DFT results

Ni3O2 (space group R-3m) / DFT-LDA / volume per atom 10 Å3/atom
ZrNbMo2N4 (space group P2/m) / DFT (PBEsol) / minimum optical phonon frequency ω_min at the Γ point (imaginary modes negative) -50.57 cm⁻¹